Relaxed structures from a DFT study of C on P's site at the P core of the 90° Shockley partial in InP (F-43m)

They can include metastable forms and reference structures, such as a clean host or a free molecule. Learned potentials proposed many of the starting structures, and made any amorphous part.

The defect in the dipole's cell (CIn288P287, charge -1), relaxed in r2SCAN:
576
Lattice="20.4103 -20.5032 0.021 22.9027 20.5032 -0.0398 0 0 16.707" pbc="T T T"
P 11.417 -10.668 0.022
P 21.139 -7.262 0.003
P 28.307 -7.268 0
In 8.95 -6.365 0.016
In 23.55 -6.399 0.001
In 30.709 -6.43 0.002
P 8.85 -3.81 0.014
P 23.704 -3.838 -0.002
In 33.342 -3.244 0.004
In 3.954 -2.979 0.005
In 18.936 -2.983 -0.002
In 26.116 -2.964 -0.008
P 19.367 -0.448 -0.008
In 1.098 0.424 0
In 8.183 0.409 0.034
P 36.872 2.912 -0.018
P 22.074 2.991 -0.01
In 17.376 3.91 -0.005
In 24.491 3.865 -0.012
P 24.6 6.421 -0.005
P 31.883 6.361 0.041
P 17.437 6.453 0.004
In 34.307 7.249 -0.007
In 19.83 7.287 -0.004
In 27.021 7.265 0.001
P 12.646 9.802 -0.016
P 19.837 9.836 0.003
P 27.052 9.827 -0.005
In 15.023 10.686 0.011
In 22.231 10.696 -0.008
In 29.472 10.684 0.008
P 14.968 13.232 0.045
P 29.439 13.248 -0.015
P 22.176 13.252 -0.016
In 17.366 14.035 0.004
In 24.579 14.105 -0.022
P 3.526 -0.44 0.064
In 31.869 3.779 0.114
In 14.547 0.597 0.196
P 33.942 -0.695 0.864
In 12.056 0.599 1.461
P 36.004 -0.645 1.732
P 12.755 -3.717 1.928
In 12.673 -6.296 2.03
P 30.054 -0.503 2
In 25.396 0.443 1.991
In 40.83 0.44 2.032
P 11.425 3.042 2.011
In 6.753 3.896 2.031
In 13.786 3.949 2.045
In 9.065 7.284 2.029
P 20.808 16.644 2.039
In 23.198 17.507 2.042
P 22.829 20.056 2.043
P 17.617 -17.511 2.086
In 20.028 -16.652 2.092
P 19.911 -14.096 2.091
P 27.082 -14.06 2.066
In 15.027 -13.271 2.096
In 22.318 -13.242 2.09
P 15.036 -10.689 2.092
P 22.288 -10.684 2.087
P 29.449 -10.679 2.077
In 31.859 -9.888 2.087
In 10.215 -9.763 2.116
In 17.463 -9.825 2.094
In 24.689 -9.82 2.087
P 31.849 -7.356 2.086
P 17.519 -7.257 2.099
P 24.728 -7.264 2.085
P 10.231 -7.176 2.103
In 19.947 -6.403 2.093
In 27.131 -6.419 2.082
P 27.267 -3.862 2.065
P 5.216 -3.816 2.106
P 20.105 -3.842 2.098
In 36.5 -3.166 2.094
In 29.682 -3.052 2.059
In 22.533 -2.968 2.081
In 7.641 -2.914 2.14
In 15.284 -2.925 2.059
P 15.909 -0.438 2.118
P 22.953 -0.426 2.06
In 4.777 0.43 2.13
In 18.282 0.43 2.108
P 4.389 2.977 2.07
P 18.506 2.988 2.083
P 25.711 2.992 2.064
In 35.542 3.705 2.068
In 28.168 3.82 2.072
In 20.9 3.856 2.084
P 35.507 6.308 2.065
P 21.004 6.413 2.086
P 28.244 6.39 2.083
P 13.838 6.482 2.079
In 30.678 7.238 2.135
In 16.237 7.288 2.086
In 23.404 7.281 2.086
P 16.228 9.835 2.097
P 23.434 9.84 2.083
P 30.706 9.821 2.098
In 18.625 10.667 2.092
In 25.844 10.698 2.083
P 18.577 13.215 2.093
P 25.808 13.26 2.072
In 20.958 14.089 2.073
In 28.224 14.127 2.077
In 34.236 -6.527 2.216
P 33.039 2.856 2.24
P 34.134 -3.993 2.316
P 7.233 -0.375 2.251
In 32.381 0.365 2.605
P 12.319 -0.416 3.853
In 28.845 0.419 4.035
In 37.067 0.416 3.974
In 11.644 -2.882 4.088
P 26.456 -0.441 4.129
P 39.553 -0.441 4.053
In 1.124 0.43 4.148
P 14.922 2.977 4.119
P 36.843 2.964 4.145
P 7.873 3.105 4.141
In 39.281 3.832 4.127
In 10.265 3.94 4.111
P 10.255 6.481 4.119
P 24.422 16.649 4.136
In 19.622 17.52 4.128
P 21.223 -17.521 4.179
In 23.623 -16.662 4.182
P 16.274 -14.108 4.178
P 23.504 -14.107 4.178
In 25.9 -13.251 4.172
In 18.694 -13.249 4.178
P 11.421 -10.684 4.194
P 18.678 -10.688 4.177
P 25.854 -10.7 4.174
In 28.252 -9.872 4.168
In 13.834 -9.769 4.172
In 21.093 -9.831 4.176
P 21.145 -7.271 4.175
P 28.252 -7.331 4.174
P 13.862 -7.183 4.151
In 30.669 -6.598 4.18
In 16.314 -6.364 4.183
In 23.553 -6.402 4.171
In 9.028 -6.236 4.194
P 30.646 -4.075 4.161
P 37.689 -3.909 4.204
P 16.438 -3.799 4.191
P 23.707 -3.846 4.163
P 9.063 -3.63 4.199
In 3.925 -2.992 4.181
In 18.908 -2.962 4.181
In 26.12 -2.991 4.151
P 3.53 -0.448 4.173
P 19.366 -0.429 4.237
In 14.716 0.405 4.193
In 21.799 0.437 4.179
P 29.36 2.942 4.183
P 22.089 2.989 4.167
In 17.308 3.843 4.16
In 24.508 3.856 4.157
P 31.883 6.336 4.24
P 17.4 6.403 4.175
P 24.616 6.42 4.167
In 34.31 7.228 4.161
In 12.651 7.293 4.168
In 19.798 7.253 4.173
In 27.036 7.279 4.168
P 12.638 9.83 4.174
P 19.821 9.807 4.176
P 27.078 9.849 4.167
In 15.046 10.622 4.209
In 22.215 10.68 4.17
In 29.501 10.731 4.177
P 22.167 13.237 4.162
P 29.507 13.314 4.16
In 17.387 14.04 4.19
In 24.568 14.094 4.157
In 31.859 3.748 4.324
P 15.018 13.158 4.268
In 32.942 -3.139 4.438
In 8.356 0.586 4.381
P 32.267 -0.648 5.108
In 10.842 0.589 5.651
P 30.192 -0.637 5.943
P 36.127 -0.507 6.134
In 40.808 0.428 6.142
In 29.602 -3.131 6.239
In 25.374 0.454 6.249
P 11.43 3.037 6.175
In 28.137 3.849 6.246
In 13.82 3.861 6.223
P 13.832 6.417 6.239
In 9.065 7.278 6.221
P 25.796 13.243 6.244
In 20.964 14.094 6.249
In 28.211 14.105 6.241
P 20.821 16.653 6.225
In 23.209 17.519 6.226
P 22.841 20.071 6.192
P 17.594 -17.52 6.26
In 20.012 -16.664 6.266
P 19.9 -14.105 6.269
P 27.08 -14.067 6.274
In 22.309 -13.252 6.268
In 15.07 -13.226 6.267
P 15.053 -10.658 6.256
P 22.278 -10.692 6.267
P 29.449 -10.68 6.261
In 31.855 -9.874 6.29
In 10.217 -9.77 6.281
In 17.481 -9.814 6.264
In 24.678 -9.829 6.26
P 17.534 -7.254 6.256
P 24.712 -7.275 6.264
P 31.843 -7.337 6.301
P 10.231 -7.182 6.278
In 27.118 -6.45 6.266
In 19.96 -6.402 6.262
In 12.672 -6.299 6.263
P 27.205 -3.897 6.261
P 5.191 -3.844 6.263
P 20.121 -3.846 6.256
P 12.742 -3.714 6.269
In 36.496 -3.058 6.279
In 22.551 -2.978 6.258
In 7.605 -2.921 6.264
In 15.251 -2.909 6.3
P 6.986 -0.433 6.315
P 22.964 -0.437 6.264
In 4.616 0.422 6.297
In 18.122 0.44 6.309
P 4.378 2.981 6.257
P 18.48 2.988 6.256
P 25.695 3.001 6.255
In 20.889 3.843 6.25
In 35.635 3.833 6.278
In 6.753 3.887 6.257
P 20.996 6.404 6.26
P 28.235 6.411 6.264
P 35.555 6.398 6.254
In 16.226 7.253 6.272
In 23.4 7.269 6.253
In 30.67 7.254 6.306
P 16.234 9.8 6.299
P 23.427 9.83 6.257
P 30.703 9.832 6.27
In 18.628 10.648 6.267
In 25.839 10.683 6.253
P 18.588 13.198 6.269
In 34.234 -6.523 6.372
P 15.661 -0.372 6.417
P 33.218 2.925 6.432
P 34.175 -3.98 6.476
In 33.844 0.444 6.82
P 10.572 -0.434 8.029
In 29.154 0.424 8.196
In 37.355 0.395 8.174
In 25.893 -13.202 8.347
P 25.873 -10.653 8.35
In 28.279 -9.819 8.348
P 13.896 -7.23 8.328
In 16.337 -6.394 8.349
P 16.49 -3.84 8.344
In 18.938 -2.982 8.348
In 11.268 -2.902 8.259
P 39.743 -0.458 8.278
P 19.368 -0.447 8.344
P 26.66 -0.434 8.263
In 21.774 0.442 8.33
P 36.873 2.93 8.349
P 7.931 2.982 8.322
P 22.073 2.991 8.343
P 29.397 2.969 8.314
P 15.001 3.111 8.336
In 39.285 3.847 8.324
In 10.292 3.895 8.275
In 24.492 3.864 8.34
P 10.253 6.442 8.302
P 24.599 6.42 8.347
In 34.307 7.245 8.348
In 12.654 7.254 8.328
P 12.645 9.794 8.343
P 27.052 9.826 8.347
In 22.229 10.697 8.347
P 29.438 13.246 8.338
P 22.175 13.254 8.343
In 24.579 14.106 8.334
P 24.439 16.662 8.32
In 19.624 17.487 8.327
P 21.213 -17.523 8.356
In 23.61 -16.66 8.361
P 16.278 -14.094 8.361
P 23.509 -14.1 8.357
In 18.698 -13.239 8.36
P 11.417 -10.672 8.376
P 18.676 -10.677 8.358
In 13.843 -9.801 8.352
In 21.092 -9.822 8.356
P 21.143 -7.261 8.356
P 28.307 -7.266 8.357
In 8.949 -6.366 8.368
In 23.555 -6.398 8.355
In 30.711 -6.436 8.387
P 30.788 -3.87 8.368
P 37.681 -3.933 8.358
P 8.848 -3.811 8.367
P 23.716 -3.837 8.353
In 3.95 -2.98 8.361
In 26.132 -2.965 8.354
P 3.524 -0.441 8.419
In 1.097 0.424 8.355
In 8.181 0.406 8.387
In 17.374 3.913 8.352
P 31.886 6.347 8.395
P 17.434 6.457 8.366
In 19.828 7.286 8.352
In 27.021 7.264 8.353
P 19.835 9.836 8.362
In 15.038 10.637 8.391
In 29.472 10.682 8.359
P 14.996 13.181 8.45
In 17.383 14.023 8.352
In 14.546 0.598 8.55
In 31.876 3.762 8.476
In 33.193 -3.103 8.671
P 33.937 -0.625 9.259
In 12.055 0.599 9.816
P 36.009 -0.65 10.094
P 12.755 -3.717 10.281
In 25.401 0.443 10.345
P 17.619 -17.51 10.443
In 20.029 -16.651 10.448
P 19.911 -14.095 10.446
P 27.083 -14.059 10.42
In 22.318 -13.241 10.445
P 15.036 -10.689 10.447
P 22.288 -10.683 10.442
P 29.451 -10.677 10.431
In 31.86 -9.885 10.445
In 17.463 -9.825 10.448
In 24.69 -9.819 10.444
P 24.728 -7.264 10.441
In 19.947 -6.403 10.445
In 27.132 -6.42 10.443
In 12.673 -6.296 10.383
P 27.266 -3.863 10.441
P 20.105 -3.841 10.449
In 22.533 -2.967 10.432
In 15.284 -2.925 10.411
P 30.07 -0.504 10.369
P 22.956 -0.426 10.411
In 40.833 0.441 10.396
P 4.389 2.977 10.423
P 11.425 3.042 10.367
P 18.506 2.988 10.437
P 25.712 2.992 10.416
In 35.538 3.706 10.441
In 28.169 3.819 10.428
In 6.754 3.897 10.384
In 13.786 3.949 10.401
In 20.9 3.857 10.437
P 35.507 6.309 10.424
P 21.003 6.413 10.441
P 28.245 6.389 10.435
P 13.838 6.482 10.438
In 9.066 7.286 10.383
In 23.404 7.281 10.438
P 23.434 9.84 10.437
P 30.706 9.82 10.448
In 25.844 10.698 10.435
P 25.808 13.26 10.426
In 20.956 14.089 10.434
In 28.224 14.127 10.43
P 20.808 16.644 10.429
In 23.199 17.507 10.409
P 22.831 20.056 10.4
In 15.027 -13.271 10.452
In 10.215 -9.763 10.468
P 31.851 -7.352 10.459
P 17.519 -7.257 10.452
P 10.231 -7.176 10.455
P 5.216 -3.816 10.459
In 36.495 -3.177 10.475
In 29.678 -3.049 10.482
In 7.641 -2.914 10.494
P 15.908 -0.438 10.47
In 4.778 0.43 10.483
In 18.282 0.43 10.46
In 30.679 7.237 10.483
In 16.238 7.289 10.456
P 16.228 9.836 10.49
In 18.625 10.669 10.452
P 18.574 13.218 10.455
In 34.237 -6.519 10.598
P 7.233 -0.375 10.606
P 33.036 2.852 10.614
P 34.141 -3.991 10.822
In 32.38 0.362 11.057
P 12.32 -0.416 12.207
In 11.645 -2.881 12.441
P 39.546 -0.44 12.41
In 28.847 0.418 12.4
In 37.052 0.394 12.362
P 21.226 -17.52 12.533
In 23.626 -16.66 12.536
P 16.273 -14.111 12.533
P 23.507 -14.106 12.533
In 18.693 -13.251 12.532
In 25.903 -13.249 12.527
P 11.421 -10.68 12.548
P 18.676 -10.689 12.53
P 25.859 -10.697 12.529
In 28.258 -9.867 12.527
In 13.834 -9.767 12.525
In 21.091 -9.832 12.529
P 21.142 -7.272 12.528
P 28.256 -7.328 12.531
P 13.862 -7.182 12.504
In 16.314 -6.363 12.536
In 23.549 -6.403 12.525
In 9.029 -6.235 12.547
P 30.725 -4.062 12.545
P 16.436 -3.799 12.543
P 23.694 -3.846 12.518
In 3.929 -2.99 12.537
In 18.906 -2.962 12.531
In 26.104 -2.989 12.513
P 3.533 -0.446 12.528
P 26.456 -0.44 12.485
In 1.127 0.431 12.503
In 14.717 0.404 12.547
In 21.799 0.437 12.529
P 29.36 2.943 12.54
P 14.923 2.977 12.473
P 22.089 2.989 12.519
P 36.843 2.951 12.508
P 7.875 3.108 12.495
In 17.31 3.84 12.517
In 39.277 3.828 12.484
In 10.266 3.946 12.466
In 24.508 3.856 12.509
P 17.404 6.399 12.536
P 24.617 6.42 12.519
P 10.258 6.487 12.474
In 34.31 7.234 12.516
In 12.654 7.304 12.525
In 19.8 7.255 12.528
In 27.036 7.28 12.52
P 12.642 9.84 12.531
P 19.822 9.809 12.534
P 27.079 9.85 12.518
In 22.217 10.679 12.525
In 29.501 10.732 12.528
P 22.167 13.236 12.519
P 29.508 13.315 12.512
In 17.364 14.055 12.541
In 24.568 14.093 12.512
P 24.428 16.648 12.496
In 19.582 17.518 12.509
In 30.669 -6.58 12.562
P 37.646 -3.898 12.607
P 9.064 -3.629 12.552
P 19.366 -0.43 12.588
P 31.879 6.35 12.594
In 15.035 10.678 12.589
In 8.357 0.59 12.735
In 31.855 3.767 12.684
P 14.987 13.214 12.682
In 33.054 -3.257 13.108
P 32.265 -0.693 13.532
In 10.844 0.591 14.004
P 30.173 -0.655 14.313
P 36.072 -0.559 14.483
In 40.807 0.425 14.495
P 11.431 3.04 14.528
P 22.841 20.072 14.545
P 17.597 -17.522 14.613
In 20.013 -16.665 14.619
P 19.9 -14.106 14.623
P 27.091 -14.056 14.628
In 22.309 -13.252 14.621
In 15.07 -13.224 14.621
P 15.053 -10.656 14.61
P 22.276 -10.693 14.621
P 29.475 -10.656 14.614
In 10.217 -9.766 14.635
In 17.48 -9.814 14.617
In 24.677 -9.831 14.613
In 31.881 -9.819 14.642
P 17.532 -7.254 14.61
P 24.706 -7.278 14.617
P 10.231 -7.179 14.632
In 27.111 -6.455 14.619
In 19.957 -6.402 14.615
In 12.672 -6.298 14.617
P 27.191 -3.903 14.613
P 5.196 -3.844 14.616
P 20.112 -3.846 14.609
P 12.743 -3.714 14.623
In 29.593 -3.16 14.593
In 36.229 -3.175 14.638
In 22.539 -2.977 14.612
In 7.608 -2.92 14.618
P 22.959 -0.437 14.616
In 25.367 0.457 14.601
P 4.384 2.986 14.611
P 18.483 2.983 14.609
P 25.693 3.003 14.608
In 20.891 3.842 14.603
In 35.635 3.841 14.631
In 6.758 3.896 14.61
In 13.821 3.864 14.576
In 28.135 3.852 14.601
P 13.834 6.42 14.593
P 20.999 6.403 14.613
P 28.234 6.414 14.617
P 35.556 6.404 14.607
In 9.076 7.299 14.574
In 16.224 7.263 14.625
In 23.402 7.268 14.606
P 23.431 9.828 14.61
P 30.701 9.839 14.624
In 18.626 10.661 14.621
In 25.842 10.682 14.606
P 18.576 13.207 14.622
P 25.799 13.242 14.597
In 20.953 14.091 14.603
In 28.213 14.105 14.594
P 20.82 16.649 14.579
In 23.205 17.52 14.58
P 31.91 -7.282 14.651
In 34.233 -6.183 14.739
In 15.252 -2.909 14.654
P 6.989 -0.432 14.668
In 4.62 0.427 14.65
In 18.124 0.437 14.662
In 30.666 7.264 14.66
P 16.234 9.81 14.653
C 34.207 -3.973 14.82
P 15.662 -0.373 14.77
P 33.214 2.951 14.784
In 33.833 0.475 15.193
P 10.573 -0.433 16.382
In 29.142 0.424 16.534
In 37.335 0.363 16.491
In 11.27 -2.901 16.613
P 39.733 -0.459 16.625
P 26.648 -0.433 16.616
In 10.293 3.9 16.627
P 21.214 -17.523 16.709
In 23.612 -16.659 16.714
P 16.276 -14.1 16.713
P 23.51 -14.099 16.709
In 18.696 -13.242 16.713
In 25.895 -13.201 16.699
P 18.674 -10.679 16.711
P 25.876 -10.653 16.702
In 13.843 -9.8 16.705
In 21.09 -9.824 16.709
In 28.282 -9.819 16.696
P 13.895 -7.229 16.682
In 16.337 -6.394 16.704
P 30.844 -3.873 16.686
P 37.636 -3.929 16.67
P 16.489 -3.84 16.699
In 21.773 0.441 16.684
P 7.933 2.984 16.676
P 29.394 2.972 16.667
P 15.002 3.11 16.688
In 39.279 3.839 16.674
P 10.255 6.447 16.654
In 12.655 7.263 16.677
P 24.445 16.661 16.667
In 19.582 17.484 16.653
